r2SCAN+rVV10 run on Ba8As3NI4 (space group R-3m) finished: Ba 5p PDOS per atom integrated over occupied states = 6.0, occupied Ba 5p band centre relative to the VBM = -12.96 eV, As 4s PDOS per atom integrated over occupied states = 1.8, occupied As 4s band centre relative to the VBM = -8.42 eV, As 4p PDOS per atom integrated over occupied states = 4.9, occupied As 4p band centre relative to the VBM = -0.50 eV